Calculated properties

When Si2CGe [P-4m2] is calculated with r2SCAN, the lowest optical phonon at the zone centre (negative if imaginary) is 93.20 cm⁻¹.

We ran SevenNet-0 (machine-learned potential) on K2MgGeSe4 [I-42m, tetragonal] and found that its lowest optical phonon at the zone centre (negative if imaginary) is 55.52 cm⁻¹.

When SrAg2In [F-43m] is calculated with PET-OMAD-S (machine-learned potential), the lowest optical phonon at the zone centre (negative if imaginary) is 62.83 cm⁻¹.

We ran r2SCAN on Ta2Li [P21/m] and found that its lowest optical phonon at the zone centre (negative if imaginary) is 54.45 cm⁻¹.

When Mg2ZnCdPt2O8 [Imm2, orthorhombic] ([010] axis strained uniaxially by +0.5%) is calculated with PBEsol, the lowest optical phonon at the zone centre (negative if imaginary) is 107.6 cm⁻¹.

When Cr6S [P-31m] is calculated with r2SCAN (remark: doubtful), the lowest optical phonon at the zone centre (negative if imaginary) is -53.68 cm⁻¹.

We ran PBEsol on the Li-Ag-Sn compound Li2AgSn [F-43m, cubic] and found that its lowest optical phonon at the zone centre (negative if imaginary) is 127.0 cm⁻¹, its electron-phonon coupling constant λ is 0.338 and its electrons' mean free path at 300 K is 14.63 nm.

We ran HSE06 on the La-Au-Zn compound La4Au3Zn [P4/mmm, tetragonal] (at 8 GPa) and found that its lowest optical phonon at the zone centre (negative if imaginary) is 39.17 cm⁻¹.

We ran rVV10 on PbMnBr2I2 [C2/m, monoclinic] and found that its lowest optical phonon at the zone centre (negative if imaginary) is 37.05 cm⁻¹.

We ran PET-MAD-S 1.6 (machine-learned potential) on the titanium tin nitride Ti2SnN [R-3m, rhombohedral] and found that its lowest optical phonon at the zone centre (negative if imaginary) is 83.33 cm⁻¹.

When the Mg-Co-Ga compound Mg2Co3Ga [R-3m, rhombohedral] is calculated with r2SCAN, the lowest optical phonon at the zone centre (negative if imaginary) is 145.2 cm⁻¹.

When InSiCN [P3m1] is calculated with r2SCAN, the lowest optical phonon at the zone centre (negative if imaginary) is 164.2 cm⁻¹, the mean lattice thermal conductivity at 300 K is 118.6 W/(m K), the lattice thermal conductivity across the c axis at 300 K is 131.0 W/(m K) and the mean lattice thermal conductivity at 300 K with a single isotope of each element is 122.5 W/(m K).

We ran r2SCAN on the radium gold indium oxide Ra2AuInO4 [P4/mmm, tetragonal] (under biaxial strain of +1.5% in the (110) plane) and found that its lowest optical phonon at the zone centre (negative if imaginary) is 53.56 cm⁻¹.

As measured, unstrained CaSO4 (anhydrite, Cmcm) has a thermal conductivity of 4.76 W/(m K) (polycrystal, 298 K). When anhydrite II (CaSO4) ([100] axis strained uniaxially by +0.8%) is calculated with PBEsol, the lowest optical phonon at the zone centre (negative if imaginary) is 59.07 cm⁻¹, the mean lattice thermal conductivity at 300 K is 4.753 W/(m K) and the mean lattice thermal conductivity at 300 K with a single isotope of each element is 4.795 W/(m K).

When Ga3AlN4 [P-43m] (+1.6% biaxial strain in the (001) plane) is calculated with r2SCAN, the lowest optical phonon at the zone centre (negative if imaginary) is 185.8 cm⁻¹, the mean lattice thermal conductivity at 300 K is 116.1 W/(m K), the lattice thermal conductivity across the c axis at 300 K is 117.2 W/(m K), the lattice thermal conductivity along the c axis at 300 K is 113.9 W/(m K) and the mean lattice thermal conductivity at 300 K with a single isotope of each element is 127.2 W/(m K).

We ran MACE-MPA-0 (machine-learned potential) on Ta2CO [P3m1] and found that its lowest optical phonon at the zone centre (negative if imaginary) is 69.81 cm⁻¹.

We ran LDA on the lanthanum gold oxide LaAuO2 [R-3m, rhombohedral] and found that its lowest optical phonon at the zone centre (negative if imaginary) is 83.15 cm⁻¹.

We ran r2SCAN on ordered Rb0.5Li0.5Cl [P4/nmm, tetragonal] ([001] axis strained uniaxially by +2.4%) and found that its lowest optical phonon at the zone centre (negative if imaginary) is 40.23 cm⁻¹, its mean electronic relative permittivity is 2.416, its long-wavelength refractive index (mean over directions) is 1.554 and its birefringence (extraordinary less ordinary index) is -0.019.

We ran PBEsol on the Au-Al compound Au4Al3 [I4/mmm, tetragonal] (shear strain of +3.6% between the [110] and [001] directions) and found that its lowest optical phonon at the zone centre (negative if imaginary) is 41.28 cm⁻¹.

When ordered In0.75Ga0.25As [P-4m2, tetragonal] is calculated with AM05, the lowest optical phonon at the zone centre (negative if imaginary) is 48.83 cm⁻¹.

We ran PBEsol on Sc3CoIn2 [P4/mmm] and found that its lowest optical phonon at the zone centre (negative if imaginary) is 75.25 cm⁻¹.

When the lithium aluminum sulfide LiAlS2 [R-3m, rhombohedral] is calculated with PBEsol, the lowest optical phonon at the zone centre (negative if imaginary) is -155.2 cm⁻¹, the mean electronic relative permittivity is 5.123, the long-wavelength refractive index (mean over directions) is 2.263 and the birefringence (extraordinary less ordinary index) is -0.317.

We ran HSE06 on TiPH [F-43m, cubic] and found that its lowest optical phonon at the zone centre (negative if imaginary) is -548.7 cm⁻¹.

When the yttrium gold silicide YAu2Si2 [I4/mmm, tetragonal] is calculated with r2SCAN, the lowest optical phonon at the zone centre (negative if imaginary) is 44.70 cm⁻¹.